According to HSE, Li-Ta co-doped wurtzite GaN with 12.5% Li and 12.5% Ta on the cation sites (stress-free, one quasi-random Ga36Li6Ta6N48 cell) (remark: this method missed its lab check) has a computed energy gap (counting any defect levels) of 1.6 eV.
At the HSE level, Pca2_1 ZrO2 with 12.5 cat.% La filling consecutive cation layers one by one along the a axis and compensating V_O on 3.12% of O sites (stress-free, Zr28La4O62 cell) (remark: not checked against measurements; the polar phase is strongly distorted; a more distorted form of the stress-free polar phase is lower) shows a computed energy gap (counting any defect levels) of 5.3 eV.
At the r2SCAN+rVV10 level, vacancy-compensated B-doped HfO2 in the antipolar Pbca structure, 12.5% B on cation sites, 3.12% V_O on O sites (stress-free, one quasi-random Hf28B4O62 cell) (remark: not checked against measurements) shows a computed energy gap (counting any defect levels) of 4.4 eV.
According to HSE06 on r2SCAN+rVV10 geometries, wurtzite GaN with Ge on 6.25% of the cation sites and compensating vacancies on 2.08% of the cation sites (stress-free, one quasi-random Ga44Ge3N48 cell) (remark: this method missed its lab check) has a computed energy gap (counting any defect levels) of 2.1 eV.
At the GGA-PBEsol level, monoclinic (P21/c) HfO2 with Nd on 6.25% of the cation sites and compensating vacancies on 1.56% of the O sites (clamped to the polar phase's (001) plane at -2% biaxial strain, in its own lowest orientation, one quasi-random Hf30Nd2O63 cell) (remark: not checked against measurements; 4f levels left out) shows a computed energy gap (counting any defect levels) of 3.5 eV.
At the HSE06 on r2SCAN+rVV10 geometries level, polar orthorhombic (Pca21) HfO2 with Sr on 3.12% of the cation sites and compensating vacancies on 1.56% of the O sites ((001) film at 0% biaxial strain, one quasi-random Hf31SrO63 cell, uniform polarization reversal through the tetragonal structure) (remark: the tetragonal structure is distorted) shows a computed energy gap (at the transition state) of 5.8 eV.
According to HSE06 on r2SCAN+rVV10 geometries, Pca21-phase Hf0.5Zr0.5O2 with tin on 6.25% of its cation sites and charge-uncompensated vacancies on 1.56% of its O sites (stress-free, one quasi-random Hf15Zr15Sn2O63 cell, lowest unconstrained path found for polarization reversal in 32 formula units) (remark: the saddle is unconfirmed) has a computed energy gap (at the transition state) of 4.4 eV.
At the GGA-PBEsol level, wurtzite BeO with Zn on 50% of the cation sites (stress-free, one quasi-random Be24Zn24O48 cell) (remark: the same calculation in HSE06 missed its lab check) shows a computed energy gap (counting any defect levels) of 2.5 eV.
According to HSE06 on r2SCAN+rVV10 geometries, the defect pyrochlore phase of KNbO3 (stress-free, space group Cc) (remark: not checked against measurements; the defect-pyrochlore cell's phonons weren't tested) has a computed energy gap of 4.8 eV.
According to HSE06 on r2SCAN+rVV10 geometries, Ce-doped monoclinic (P21/c) ZrO2 with 12.5% of the cation sites substituted, the dopants filling adjacent cation planes in turn, normal to the polar phase's c axis (stress-free, Zr28Ce4O64 cell) (remark: not checked against measurements) has a computed energy gap (counting any defect levels) of 3.9 eV.
At the HSE06 on r2SCAN+rVV10 geometries level, 3.12 cat.% Si-doped tetragonal HfO2 (P42/nmc) with 3.12% uncompensated O vacancies per O site (stress-free, one quasi-random Hf31SiO62 cell) (remark: not checked against measurements) shows a computed energy gap (counting any defect levels) of 2.5 eV.
At the HSE06 on r2SCAN+rVV10 geometries level, polar orthorhombic (Pca21) Hf0.5Zr0.5O2 with Si on 6.25% of the cation sites ((001) film at -2% biaxial strain, one quasi-random Hf15Zr15Si2O64 cell, lowest unconstrained path found for polarization reversal in 32 formula units) shows a computed energy gap (at the transition state) of 5.6 eV.
According to HSE06 on r2SCAN+rVV10 geometries, 1L-MoS2 on polar 1L-CuGaP2Se6 (2×2 on 1×1 cells, the polar layer strained to fit, the polar layer's dipole towards MoS2, which lies on its side with the Cu) (remark: not checked against measurements) has a computed energy gap of 1.9 eV.
At the LDA level, vacancy-compensated Ba-doped ZrO2 in the antipolar Pbca structure, 3.12% Ba on cation sites, 1.56% V_O on O sites (clamped to the polar phase's (001) plane at -2% biaxial strain, in its own lowest orientation, one quasi-random Zr31BaO63 cell) (remark: not checked against measurements) shows a computed energy gap (counting any defect levels) of 3.7 eV.
According to r2SCAN+rVV10, (Ca, Si) co-doped layered hexagonal AlN with 25% Ca and 25% Si on the cation sites, layers held flat (stress-free, one quasi-random Al24Ca12Si12N48 cell) (remark: the same calculation in HSE06 missed its lab check) has a computed energy gap (counting any defect levels) of 2.3 eV.
At the HSE06 on r2SCAN+rVV10 geometries level, polar orthorhombic (Pca21) ZrO2 with Gd on 6.25% of the cation sites and compensating vacancies on 1.56% of the O sites ((111) film at 0% biaxial strain, one quasi-random Zr30Gd2O63 cell, uniform polarization reversal with oxygen crossing the cation planes, through Pbcm) (remark: 4f levels left out) shows a computed energy gap (at the transition state) of 4.6 eV.
According to HSE, polar orthorhombic (Pca21) HfO2 with Ta on 3.12% of the cation sites and N on 1.56% of the anion sites (stress-free, one quasi-random Hf31TaO63N cell) (remark: not checked against measurements) has a computed energy gap (counting any defect levels) of 5.2 eV.
At the r²SCAN level, polar orthorhombic (Pca21) Hf0.5Zr0.5O2 with Ge on 6.25% of the cation sites (clamped to the polar phase's (001) plane at +2% biaxial strain, in its own lowest orientation, one quasi-random Hf15Zr15Ge2O64 cell) (remark: not checked against measurements) shows a computed energy gap (counting any defect levels) of 4.5 eV.
At the r2SCAN+rVV10 level, Ca-Ti co-doped wurtzite GaN with 8.33% Ca and 8.33% Ti on the cation sites ((0001) film at +2% biaxial strain, one quasi-random Ga40Ca4Ti4N48 cell) (remark: the same calculation in HSE06 missed its lab check) shows a computed energy gap (counting any defect levels) of 2.0 eV.
At the HSE level, wurtzite ZnO doped with 8.33% Cd on the cation sites (stress-free, one quasi-random Zn44Cd4O48 cell) (remark: this method missed its lab check) shows a computed energy gap (counting any defect levels) of 2.3 eV.
At the r2SCAN+rVV10 level, a 5-layer stack of MoS2 in AbA BcB CaC AcA CbC stacking (sites lettered from the bottom, anions in capitals) (remark: not checked against measurements) shows a computed energy gap of 1.0 eV.
At the r2SCAN+rVV10 level, Ti-doped m-Hf0.5Zr0.5O2 (P21/c), 3.12 cat% Ti (stress-free, one quasi-random Zr16Hf15TiO64 cell) (remark: not checked against measurements) shows a computed energy gap (counting any defect levels) of 3.4 eV.
According to HSE06 on r2SCAN+rVV10 geometries, antipolar orthorhombic (Pbca) HfO2 (clamped to the polar phase's (011) plane at -1% biaxial strain, in its own lowest orientation) (remark: not checked against measurements) has a computed energy gap of 6.1 eV.
According to HSE, ZrO2, tetragonal, S.G. P42/nmc, cation sites 6.25% Sc and 6.25% Nb (stress-free, one quasi-random Zr28Sc2Nb2O64 cell) (remark: not checked against measurements) has a computed energy gap (counting any defect levels) of 5.0 eV.
At the LDA level, Ca-doped monoclinic HfO2 (P21/c) with Ca on 3.12% of cation sites and charge-compensating vacancies on 1.56% of O sites (clamped to the polar phase's (111) plane at +3% biaxial strain, in its own lowest orientation, one quasi-random Hf31CaO63 cell) (remark: not checked against measurements) shows a computed energy gap (counting any defect levels) of 3.6 eV.
At the HSE06 on r2SCAN+rVV10 geometries level, rutile TiO2 ((001) film strained 25% of the way to the lattice of RhO2, space group P42/mnm) (remark: not checked against measurements) shows a computed energy gap of 3.4 eV.
According to r2SCAN+rVV10, B-Lu co-doped wurtzite AlN with 8.33% B and 8.33% Lu on the cation sites (stress-free, one quasi-random Al40B4Lu4N48 cell) (remark: the same calculation in HSE06 missed its lab check) has a computed energy gap (counting any defect levels) of 4.1 eV.
According to HSE06 on r2SCAN+rVV10 geometries, wurtzite GaN doped with 50% Lu on the cation sites (stress-free, one quasi-random Ga24Lu24N48 cell, lowest unconstrained path found for polarization reversal in 48 formula units) has a computed energy gap (at the transition state) of 2.7 eV.
At the GGA-PBEsol level, wurtzite GaN doped with 16.7% Y on the cation sites ((0001) film at +1% biaxial strain, one quasi-random Ga40Y8N48 cell) (remark: the same calculation in HSE06 missed its lab check) shows a computed energy gap (counting any defect levels) of 1.8 eV.
At the DD-PBE0 on r2SCAN+rVV10 geometries level, magnesium- and fluorine-doped TiO2 anatase (1 Mg in place of titanium and 2 F in place of oxygen in 16 formula units) (lowest arrangement found, stress-free, space group C2) (remark: not checked against measurements) shows a computed energy gap of 3.6 eV.
According to GGA-PBEsol, wurtzite GaN doped with 4.17% Dy on the cation sites (stress-free, one quasi-random Ga46Dy2N48 cell) (remark: the same calculation in HSE06 missed its lab check; 4f levels left out) has a computed energy gap (counting any defect levels) of 1.9 eV.
According to LDA, Al-doped monoclinic ZrO2 (P21/c) with Al on 6.25% of cation sites and charge-compensating vacancies on 1.56% of O sites (clamped to the polar phase's (111) plane at +3% biaxial strain, in its own lowest orientation, one quasi-random Zr30Al2O63 cell) (remark: not checked against measurements) has a computed energy gap (counting any defect levels) of 3.7 eV.